First-principles data

When Ge on Al's site next to N on O's site in alpha-Al2O3 in R-3c (charge +1, spin 1/2, about C1 symmetry, nucleus: Al with 5 O at 1.82 to 1.98 Å and 1 N at 2.05 Å, 2.05 Å from the atom with the most spin) is calculated with DD-PBE0 on HSE06 geometries, the integrated spin magnetization in the atom's Voronoi volume is 0.006 electrons.
We ran r²SCAN on a Ga atom (bonded to 4 O; 3.37 Å from the defect) at interstitial H (charge -1; as H on metal; nearest metals Ga at 1.6 Å, In at 2.5 Å, In at 2.8 Å, In at 3.0 Å and Ga at 3.2 Å) in amorphous ternary oxide containing indium and gallium in a mole ratio of 2 to 1 (remark: not checked against measurements; a learned potential made the glass; usually not the lowest form at this charge; without the cell's charged background, about 0.2 eV higher per unit of positive charge; with the core hole its sign may differ) and found that its initial-state Ga 1s core-level binding energy shift relative to the Ga average in the defect-free film is 0.07 eV and its initial-state Ga 1s core-level binding energy shift relative to the same atom in the defect-free structure is 0.03 eV.
When a surface Zr atom (bonded to 6 O, and to C of the adsorbate; 1.8 Å below the adsorbate-free surface's top heavy atom) beside intact adsorbed AlEt3 on monoclinic ZrO2(-111) hydroxylated to 4.5 bridged OH groups/nm² (surface coverage 0.75 nm⁻²) is calculated with r2SCAN ΔSCF on r2SCAN+rVV10 geometries (remark: its lab check passed, but had no case like this; its calibration, in a metal, may not carry over; a bond of the surface opens; less sure, as electrons probably drifted into a level that the hole pulls down; less sure for a transition metal in a compound), the EB(Zr 3d5/2) (adsorbate-free surface E_vac = 0, calibrated to one experimental line) is 186.13 eV.
When the metathesis reaction GeH3Cl + BH3 → GeH4 + BH2Cl in the gas phase is calculated with PW6B95-D3(BJ)//ωB97X-D3(BJ) (remark: not checked against measurements), the 298 K reaction enthalpy is -35.2 kJ mol⁻¹.
We ran ωB97X-D3(BJ) on the gas-phase abstraction Sc(acac)3 + OH → Sc(CH3C(O)CHC(CH2)O)(acac)2 + H2O (acac: acetylacetonate) and found that its entropy of the doublet transition state relative to the separated reactants at 298 K and 1 bar is -146.4 J/(mol K) and its zero-point energy of the doublet transition state relative to the separated reactants is -2.9 kJ mol⁻¹.
When substitutional Mo on the Si site at the C core of the basal 90° Shockley partial dislocation in SiC in P63mc, no. 186 (4H polytype, Burgers vector 1/3⟨1-100⟩, line along ⟨11-20⟩, glide plane (0001), core structure: glide set, with the single-period reconstruction, one defect per 12.3 Å of line) is calculated with HSE06 on r2SCAN geometries (remark: not checked against measurements), the (+1/0) transition level above the bulk valence band maximum for the defect in bulk material is 1.19 eV and the (0/-1) transition level above the bulk valence band maximum for the defect in bulk material is 3.08 eV.
When Rh impurity in Ni2Al3 in P-3m1, no. 164 (rich limits from the elemental reference phases or the onset of spontaneous vacancy formation, neglecting secondary compound phases) is calculated with r²SCAN (remark: this method missed its lab check), the Ni-rich equilibrium activation enthalpy of diffusion via V_Ni, with its most stable site as the zero of energy is 4.79 eV and the Al-rich equilibrium activation enthalpy of diffusion via V_Ni, with its most stable site as the zero of energy is 3.19 eV.
When the gas-phase protolysis SiH(N(CH3)2)3 + HBr → SiBr(N(CH3)2)3 + H2 is calculated with ωB97M-V//ωB97X-D3(BJ), the 298 K reaction enthalpy is -103.6 kJ mol⁻¹, the Gibbs free energy of reaction at 100 °C and 1 bar is -95.8 kJ mol⁻¹, the Gibbs free energy of reaction at 200 °C and 1 bar is -93.8 kJ mol⁻¹, the Gibbs free energy of reaction at 300 °C and 1 bar is -92.0 kJ mol⁻¹ and the Gibbs free energy of reaction at 400 °C and 1 bar is -90.2 kJ mol⁻¹.
When a platinum interstitial defect in As2Se3 in C2/m, no. 12 (atoms exchanged with reservoirs of the pure elements) is calculated with r2SCAN+rVV10 with HSE06 band edges (remark: a lower state may be missing; not checked against measurements), the defect formation energy at mid-gap is 0.58 eV and the lowest-formation-energy charge state at midgap is 0.00 e.
We ran HSE06 on chromium replacing zinc in MgZn7Se8 in F-43m, no. 216 (ordered-alloy cell, site 4b, Se coordination number 4, mean interatomic distance to these Se atoms 2.47 Å) (remark: less sure for a partly filled d or f shell; the host's gap may be too narrow; this method missed its lab check) and found that its ε(+1/0) − Ev is 0.48 eV, its Ec − ε(+1/0) is 2.02 eV, its ε(0/−1) − Ev is 2.22 eV and its Ec − ε(0/−1) is 0.28 eV.
We ran r2SCAN+rVV10 on the etch step (*Ge)2(*GeH)GeI + I(g) → (*Ge)2GeI2 + *GeH• (I• breaking the Ge-Ge dimer bond) on Ge(100)-(2×1), with one H on each dimer atom (1.28 nm² cell) (remark: the radical is already chemically bound; without the halogen atom's spin-orbit coupling) and found that its ΔZPE_ads (before reaction) is 0 eV.
We ran PBEsol on HSE06 geometries on a complex of gallium replacing hafnium and silicon replacing hafnium in HfZrO4 in Pc, no. 7 (polar orthorhombic phase, Hf and Zr in alternate (001) planes, charge 0, spin 1/2, about C1 symmetry, nucleus: Zr with 7 O at 2.01 to 2.39 Å, 2.39 Å from the atom with the most spin) (remark: a lower, rearranged state exists; the isotropic part lacks core polarization) and found that its ⁹¹Zr anisotropic hyperfine coupling constant b (A∥ = a + 2b) is -0.42 MHz.
When Cd on Ga's site next to Zn on Ga's site in zinc-blende GaP in F-43m (in its lowest form at each charge) is calculated with HSE06 (remark: not checked against measurements), the Fermi level above EV at which the stable charge state changes between 0 and -1, for a hydrostatic volume change of -1.5% is 0.066 eV, the Fermi level above EV at which the stable charge state changes between 0 and -1, for a hydrostatic volume change of +1.5% is 0.058 eV, the thermodynamic transition level 0/-1 above the valence band edge for -2% biaxial strain on (001), in the most stable defect orientation is 0.057 eV, the (0/-1) charge transition level above the VBM at -1% strain under uniaxial stress along [110], most favorable defect orientation is 0.054 eV and the (0/-1) charge transition level above the VBM at +1% strain under uniaxial stress along [110], most favorable defect orientation is 0.047 eV.
We ran r2SCAN+rVV10 on the reaction Ge-Se + CH3OH → Ge-OCH3 + H-Se of one molecule with one Ge-Se bond in amorphous GeSe (at one 2.58 Å bond picked as typical, with the attacked Ge bonded to 2 Se and 1 Ge, and the leaving Se to 3 Ge at angles of 92° and 93° to the bond) (remark: a learned potential made the glass; other bonds change too; includes a lasting rearrangement of the glass) and found that its zero-point energy (ZPE) contribution to the transition state energy, referenced to the isolated molecule and the empty glass is -0.08 eV and its ZPE correction to the reaction energy (from the gas-phase molecule and pristine glass) is -0.03 eV.
We ran TASK on r2SCAN geometries on P63mc 4H-SiC with 6.25% V occupancy of the Si sublattice (3.0×10²¹ cm⁻³) (periodic array of neutral dopants, site beside 4 C (quasi-cubic), at the undoped r2SCAN lattice, no spin-orbit coupling) (remark: not checked against measurements) and found that its calculated mean energy of the third-lowest majority-spin impurity band in the gap above the valence band edge is 2.89 eV, its calculated bottom of the third-lowest majority-spin impurity band in the gap (above the valence band edge) is 2.59 eV, its calculated top of the third-lowest majority-spin impurity band in the gap (above the valence band edge) is 3.03 eV, its occupancy of the third-lowest majority-spin impurity band within the band gap is 0.0 %, its share on V of the third-lowest majority-spin impurity band in the gap is 66 % and its share on V's neighbors of the third-lowest majority-spin impurity band in the gap is 10 %.
We ran r2SCAN+rVV10 on a Cl atom (bonded to 2 Zn of the surface) of reacted SiMe3Cl (split into C3H9Si (on O) and Cl (on Zn)) on clean wz-ZnO(10-10) surface (surface coverage 0.75 nm⁻²) (remark: other products may be lower) and found that its distance from Cl to the nearest surface Zn atom is 2.35 Å, its longest Cl–Zn(surf) bond length is 2.40 Å and its height h above the top non-H atom of the adsorbate-free slab is 1.8 Å.
When interstitial H in amorphous In-Sn oxide (In:Sn = 9:1) (mean over sites) is calculated with DD-PBE0 (remark: a learned potential made the glass; not checked against measurements), the minimum one-hop energy barrier, proton to another O atom, q = +1 is 0.60 eV.
When near-interfacial V_O defect with one N atom added, a-HfO2 on a-SiO2, model #2 (1.0 Å deep in a-HfO2, measured from interface 1) is calculated with HSE06 (remark: one site in one model), the M_tot (spin) for charge state +5 is 0.00 μB, the nearest-neighbour distance of the N atom (N–O), q = +5 is 1.236 Å and the net atomic charge on the N atom from IAO population analysis, charge state +5 is 0.35 e.
When germanium replacing aluminum in Al8SbAs7 in F-43m, no. 216 (ordered alloy, 16e, local environment 3As+1Sb, average bond 2.49 Å) is calculated with DD-RSH-CAM (remark: this method missed its lab check), the ε(+1/0) − Ev is 1.65 eV and the Ec − ε(+1/0) is 0.13 eV.
When a complex of titanium replacing gallium and a gallium vacancy in β-Ga2O3 (charge -2, on the Ga site with 4 O at 1.84 to 1.87 Å, atom: Ti with 6 O at 1.92 to 1.99 Å, part of the defect) is calculated with PBEsol ΔSCF on r2SCAN geometries (remark: such values missed their lab check, which had only other elements; less sure, as charge may have moved towards the hole), the Ti 2p BE shift referenced to the titanium-on-gallium defect with charge +1 is -1.60 eV.
We ran PBEsol on r2SCAN+rVV10 geometries on a polar o-phase (Pca21) Hf0.5Zr0.5O2 (001) film with 6 layers of metal ions and vacuum on both sides (polar along c, Hf and Zr alternating plane by plane, 1×2 supercell, 2 OH⁻ added to the positive end and 2 H⁺ added to the negative end of the polarization, 1 Mg replacing Hf and 1 missing O per 53 Å² cell, dopants placed in the outermost cation layer at the negative end) (remark: not checked against measurements; includes a lasting rearrangement of the host) and found that its Mg doping energy relative to NaCl-structure MgO as reactant and monoclinic HfO2 as product is -0.248 eV per Mg.
When the reactant complex of the gas-phase abstraction Ir(EtCp)(CO)2 + NH2 → Ir(cyclo[C(CHCH3)CHCHCHCH])(CO)2 + NH3 (S = 1/2) is calculated with r2SCAN-D4//ωB97X-D3(BJ) (remark: not checked against measurements), the ΔH_298 with respect to the isolated reactants is -21.4 kJ mol⁻¹.
We ran r2SCAN with HSE06 band edges + a polaron self-interaction correction on hafnium replacing aluminum in InAl3P4 in P-43m, no. 215 (atomically ordered alloy, growth limit most favourable to defect formation, hafnium and aluminum chemical potentials of -2.12 and -0.74 eV, respectively, measured from the elements) (remark: not checked against measurements) and found that its formation energy in the 0 charge state with the Fermi level at the valence band maximum is 2.51 eV.
We ran HSE06 on r2SCAN geometries on an O atom (bonded to 2 In and 1 Ga; 3.48 Å from the defect) at interstitial H (charge +1; as a hydroxyl; nearest metals Ga at 2.3 Å, Ga at 2.6 Å, In at 2.7 Å, Zn at 3.2 Å and In at 3.2 Å) in amorphous mixed oxide of indium, gallium and zinc in the atomic proportions 4:1:1 (remark: such values missed their lab check; a learned potential made the glass) and found that its ¹⁷O quadrupole coupling constant (C_Q) is 6.05 MHz.